Calculated properties

Compound, Case, Functional, Remark, "Zn 2p3/2 BE (vs. E_vac of the adsorbate-free surface, one-point calibration to experiment) [eV]"
"fluorinated ZnO(101̄0) surface of wurtzite, 11.9 F per nm²", "surface Zn atom (bonded to 2 O and F, and to Cl of the adsorbate; 1.2 Å below the adsorbate-free surface's top heavy atom) beside reacted SiH2Cl2 (split into ClFH2Si (with F from the slab, with no bond to the surface) and Cl (on Zn)), adsorption density 0.75 nm⁻²", HSE06 ΔSCF on r2SCAN+rVV10 geometries, "its lab check passed, but had no case like this; the surface is metastable, as it has a lower form; its calibration, in a metal, may not carry over; other products may be lower", 1028.46